DFT results

1. Al6Ga2Mg (C2/m): r2SCAN Ga 4s orbital occupancy per atom 1.2, occupied Ga 4s band centre relative to EF -5.79 eV, Ga 4p orbital occupancy per atom 2.2, occupied Ga 4p band centre relative to EF -4.04 eV, Al 3p orbital occupancy per atom 2.1, occupied Al 3p band centre relative to EF -4.46 eV
2. BiAs (R3m): r2SCAN+rVV10 As 4p orbital occupancy per atom 3.6, occupied As 4p band centre relative to EF -2.87 eV
3. CdCs6S4 (P63mc): r2SCAN+rVV10 Cs 5p orbital occupancy per atom 6.0, occupied Cs 5p band center relative to the valence band maximum -8.27 eV, Cd 4d orbital occupancy per atom 10, occupied Cd 4d band center relative to the valence band maximum -7.05 eV, S 3p orbital occupancy per atom 5.4, occupied S 3p band center relative to the valence band maximum -0.61 eV
4. Fe2SiO4 (R-3): r2SCAN+U Fe 3d orbital occupancy per atom 6.2, occupied Fe 3d band center relative to the valence band maximum -3.61 eV, Si 3p orbital occupancy per atom 0.9, occupied Si 3p band center relative to the valence band maximum -6.18 eV, O 2p orbital occupancy per atom 5.2, occupied O 2p band center relative to the valence band maximum -4.63 eV
5. FeBa3F9 (Pnma): r2SCAN+U Ba 5p orbital occupancy per atom 5.9, occupied Ba 5p band center relative to the valence band maximum -8.78 eV, Fe 3d orbital occupancy per atom 5.5, occupied Fe 3d band center relative to the valence band maximum -4.95 eV, F 2p orbital occupancy per atom 5.8, occupied F 2p band center relative to the valence band maximum -1.62 eV
6. Na2SrSn4 (C2/c): r2SCAN Sn 5s orbital occupancy per atom 1.6, occupied Sn 5s band centre relative to EF -7.14 eV, Sn 5p orbital occupancy per atom 3.0, occupied Sn 5p band centre relative to EF -2.37 eV
7. Rb2Si3B2O10 (Fdd2): r2SCAN O 2p orbital occupancy per atom 5.1, occupied O 2p band center relative to the valence band maximum -2.62 eV
8. Pd3NiTiZrHfAs4 (Pm): r2SCAN Ni 3d orbital occupancy per atom 8.9, occupied Ni 3d band centre relative to EF -2.09 eV, Pd 4d orbital occupancy per atom 9.2, occupied Pd 4d band centre relative to EF -3.81 eV, As 4s orbital occupancy per atom 1.6, occupied As 4s band centre relative to EF -12.09 eV
9. Ta2LaBa3O9 (P-3m1): r2SCAN Ba 5p orbital occupancy per atom 5.9, occupied Ba 5p band centre relative to EF -14.93 eV, La 5d orbital occupancy per atom 1.4, occupied La 5d band centre relative to EF -5.84 eV, La 4f orbital occupancy per atom 0.3, occupied La 4f band centre relative to EF -5.31 eV
10. C5H4NO3PSn (P21/c): r2SCAN+rVV10 N 2p orbital occupancy per atom 3.6, occupied N 2p band center relative to the valence band maximum -4.63 eV, H 1s orbital occupancy per atom 0.7, occupied H 1s band center relative to the valence band maximum -6.42 eV, Sn 5s orbital occupancy per atom 1.7, occupied Sn 5s band center relative to the valence band maximum -3.19 eV
11. Ga4Au4Y3 (Immm): r2SCAN Y 4d orbital occupancy per atom 2.0, occupied Y 4d band centre relative to EF -2.70 eV, Au 5d orbital occupancy per atom 9.5, occupied Au 5d band centre relative to EF -5.29 eV, Ga 4s orbital occupancy per atom 1.2, occupied Ga 4s band centre relative to EF -6.65 eV
12. Ga2GeO4F2 (Pnma): r2SCAN Ga 4s orbital occupancy per atom 0.5, occupied Ga 4s band center relative to the valence band maximum -6.00 eV, Ga 4p orbital occupancy per atom 0.7, occupied Ga 4p band center relative to the valence band maximum -3.88 eV, Ge 4s orbital occupancy per atom 0.6, occupied Ge 4s band center relative to the valence band maximum -7.12 eV